Simulation summary

ThCr2Si2-type SrCo2Si2 [I4/mmm], +1% biaxial strain in the (001) plane, other dimensions held | DFT (r2SCAN) | density of states within about 0.2 eV of the Fermi energy: 0.393 states/eV per atom | strain energy per atom: 2.970 meV atom⁻¹ | direction-averaged in-plane stress σ<sub>ip</sub> (positive for tension): 2.728 GPa
CuNiSb<sub>2</sub>Sr<sub>2</sub> [P-6m2, No. 187] | DFT (r2SCAN) | a-axis lattice constant: 4.406 Å | c-axis length: 9.191 Å | calculated density: 5.815 g/cc | avg. NN distance r<sub>NN</sub>: 2.829 Å | d<sub>min</sub>(Cu–first shell): 2.544 Å | longest center-to-vertex distance in the Cu coordination polyhedron: 2.544 Å
Al<sub>2</sub>Bi<sub>2</sub>InP [P3m1, No. 156], on the lattice of InAl2PSb2 | DFT (r2SCAN) | avg. NN distance r<sub>NN</sub>: 2.590 Å | average Bi-site bond length (4 nearest neighbors): 2.701 Å
PtPd3Mn4 [I4/mmm], -2.4% uniaxial strain along [100] | DFT-PBEsol | volume: 13.8 Å³/atom
C<sub>2</sub>Cl<sub>4</sub>S<sub>2</sub> [P2<sub>1</sub>/c, No. 14] | PET-MAD-S 1.6+D3(BJ) (machine-learned potential) (remark: without LO-TO splitting) | ω<sub>max</sub>(Γ): 824 cm-1
NiSc [Cmcm] | hybrid DFT (HSE06) | density of states within about 0.2 eV of the Fermi energy: 0.499 states/eV per atom | mean Fermi velocity ⟨v<sub>F</sub>⟩: 4.816 10⁵ m/s | G<sub>VRH</sub>: 39.37 GPa | Hill-averaged Young's modulus: 104.7 GPa | Voigt-Reuss-Hill Poisson ratio ν<sub>VRH</sub>: 0.330 | polycrystalline longitudinal elastic wave velocity v<sub>l</sub>: 5.422 km/s
BaSnO2 [Pmmn], on the lattice of SrSnO2 | r2SCAN+D3(BJ) | calculated E<sub>gap</sub>: 1.39 eV
BaNi<sub>2</sub>Si<sub>2</sub> [C2/m, No. 12] | OFR2 (remark: doubtful: it includes the strain energy of another functional's geometry) | heat of formation: -0.59 eV per atom